DFT results

Mn2N (P63/mmc), +2.4% biaxial strain in the (0001) plane by TPSS → average DOS within approximately ±0.2 eV of the Fermi level 0.836 states/eV per atom, strain energy per atom 18.14 meV per atom, direction-averaged in-plane stress σip (positive for tension) 13.70 GPa
ordered WSi0.5Ge0.5 (P2/m, No. 10), keeping the Ti2SiGe lattice by r2SCAN+SOC (remark: doubtful: a control may not isolate what it is meant to, or may not be quite as described) → average DOS within approximately ±0.2 eV of the Fermi level 0.787 states/eV per atom, Fermi velocity averaged over the Fermi surface 4.325 10⁵ m/s
AlB3P2As2 (P3m1, No. 156), -2% (0001) biaxial strain by GGA-PBEsol → average DOS within approximately ±0.2 eV of the Fermi level 0.295 states/eV per atom, strain energy per atom 4.774 meV per atom, direction-averaged in-plane stress σip (positive for tension) -3.377 GPa
B2 AlCo (Pm-3m, No. 221), under +3.6% shear between [110] and [001] by HISS → average DOS within approximately ±0.2 eV of the Fermi level 0.178 states/eV per atom, Fermi velocity averaged over the Fermi surface 3.677 10⁵ m/s, strain energy per atom 8.165 meV per atom, shear stress σs 6.581 GPa
ScLaSbTe (R3m, No. 160), keeping the LaYSbTe lattice by GGA-PBEsol → average DOS within approximately ±0.2 eV of the Fermi level 0.526 states/eV per atom, Fermi velocity averaged over the Fermi surface 4.866 10⁵ m/s, directionally averaged bare plasma frequency 3.605 eV, Drude ħω_p (ab-plane component) 3.519 eV, ħω_p,c 3.770 eV, ρ0λ averaged over transport directions 20.83 10⁻¹⁶ Ω m²
Nb3W5 (P-4m2, No. 115), keeping the W5Mo3 lattice by GGA-PBEsol (remark: doubtful) → average DOS within approximately ±0.2 eV of the Fermi level 0.771 states/eV per atom
Zr2Y (R-3m, No. 166) by optPBE-vdW → average DOS within approximately ±0.2 eV of the Fermi level 1.424 states/eV per atom, Fermi velocity averaged over the Fermi surface 2.581 10⁵ m/s
Y2ZnPd3 (R-3m) by PBEsol+SOC → average DOS within approximately ±0.2 eV of the Fermi level 0.512 states/eV per atom
Au3W2Nb (P4/mmm, No. 123) by GGA-PBEsol → average DOS within approximately ±0.2 eV of the Fermi level 0.805 states/eV per atom, G_Hill 85.37 GPa, aggregate Young's modulus Y (VRH) 229.2 GPa, elastic stiffness c11 388.5 GPa, elastic stiffness c12 146.5 GPa, elastic stiffness c13 196.5 GPa
Ba2FeO3 (Immm) by r2SCAN+SOC → average DOS within approximately ±0.2 eV of the Fermi level 0.164 states/eV per atom, highest spin moment of any atom 2.908 μ_B, maximum absolute site-resolved orbital moment m_orb 0.043 μ_B
RhV (Cmmm, No. 65), +1.5% (100) biaxial strain by GGA-PBEsol → average DOS within approximately ±0.2 eV of the Fermi level 0.792 states/eV per atom, Fermi velocity averaged over the Fermi surface 2.569 10⁵ m/s, strain energy per atom 5.969 meV per atom, direction-averaged in-plane stress σip (positive for tension) 4.861 GPa
RuW7 (C2/m, No. 12) by r2SCAN+SOC → average DOS within approximately ±0.2 eV of the Fermi level 0.682 states/eV per atom
CuAuSn (F-43m), on the lattice of CuInSn by HSE → average DOS within approximately ±0.2 eV of the Fermi level 0.323 states/eV per atom, Fermi velocity averaged over the Fermi surface 13.21 10⁵ m/s
Sn2Cu2Co (P3m1, No. 156), at 16 GPa by DFT-LDA → average DOS within approximately ±0.2 eV of the Fermi level 0.359 states/eV per atom
Heusler InPd2Mn, at 5 GPa by HSE → average DOS within approximately ±0.2 eV of the Fermi level 0.331 states/eV per atom, spin polarization near the Fermi level -12.96 %, highest spin moment of any atom 4.486 μ_B; vs lab value: InPd2Mn (cubic, Fm-3m) at ambient pressure: ordered moment = 4.3 μB (for Mn, 4.2 K)
CuIrNi2Al4 (Pmm2) by MS2 (remark: doubtful: the k-mesh, or the interpolation on it, may be too coarse) → average DOS within approximately ±0.2 eV of the Fermi level 0.281 states/eV per atom
hcp Al (P63/mmc, No. 194), under +3.6% shear between [1-100] and [0001] by GGA-PBEsol → average DOS within approximately ±0.2 eV of the Fermi level 0.416 states/eV per atom, Fermi velocity averaged over the Fermi surface 14.51 10⁵ m/s, shear stress σs 0.763 GPa
Ag2Sb (C2/c) by GGA-PBEsol → average DOS within approximately ±0.2 eV of the Fermi level 0.448 states/eV per atom, G_Hill 10.97 GPa, aggregate Young's modulus Y (VRH) 31.65 GPa, directionally averaged bare plasma frequency 5.477 eV, ρ0λ averaged over transport directions 12.26 10⁻¹⁶ Ω m², νH 0.442
W2GaC (P63/mmc), at 4.5 GPa by HSE12 → average DOS within approximately ±0.2 eV of the Fermi level 0.370 states/eV per atom
ZnPtY2 (Amm2, No. 38) by DFT-LDA → average DOS within approximately ±0.2 eV of the Fermi level 0.820 states/eV per atom, Fermi velocity averaged over the Fermi surface 3.092 10⁵ m/s
SnCu2Ti (P4/mmm, No. 123) by vdW-DF-cx → average DOS within approximately ±0.2 eV of the Fermi level 0.722 states/eV per atom, Fermi velocity averaged over the Fermi surface 3.290 10⁵ m/s
IrTi (Cmmm, No. 65), +1.5% (001) biaxial strain by optB86b-vdW → average DOS within approximately ±0.2 eV of the Fermi level 0.815 states/eV per atom, Fermi velocity averaged over the Fermi surface 3.468 10⁵ m/s, strain energy per atom 8.704 meV per atom, direction-averaged in-plane stress σip (positive for tension) 6.384 GPa
TiMo2S5Se (Cm, No. 8) by r2SCAN+rVV10 → average DOS within approximately ±0.2 eV of the Fermi level 0.271 states/eV per atom
MgZr2Zn (P4/mmm) by DFT-LDA → average DOS within approximately ±0.2 eV of the Fermi level 0.871 states/eV per atom
ZnBa2 (I4/mmm, No. 139) by DFT-LDA → average DOS within approximately ±0.2 eV of the Fermi level 1.019 states/eV per atom, Fermi velocity averaged over the Fermi surface 4.097 10⁵ m/s
Al4Se3Po2 (C2/m, No. 12) by HSE12s → average DOS within approximately ±0.2 eV of the Fermi level 0.242 states/eV per atom
RuCu8 (I4/mmm), at 12 GPa by HSE → average DOS within approximately ±0.2 eV of the Fermi level 0.378 states/eV per atom
YTiSi (P4/nmm) by GGA-PBEsol → average DOS within approximately ±0.2 eV of the Fermi level 1.077 states/eV per atom
AlCu3S4 (I-42m, No. 121) by HISS → average DOS within approximately ±0.2 eV of the Fermi level 0.564 states/eV per atom
V5Si (Cmmm, No. 65), at 3 GPa by r²SCAN → average DOS within approximately ±0.2 eV of the Fermi level 0.833 states/eV per atom
LuO3 (Cmcm) by HSE → average DOS within approximately ±0.2 eV of the Fermi level 0.318 states/eV per atom
La3AlO (Pm-3m) by GGA-PBEsol → average DOS within approximately ±0.2 eV of the Fermi level 0.580 states/eV per atom, G_Hill 41.17 GPa, aggregate Young's modulus Y (VRH) 104.1 GPa, elastic stiffness c11 139.9 GPa, elastic stiffness c12 40.61 GPa, elastic stiffness c44 36.32 GPa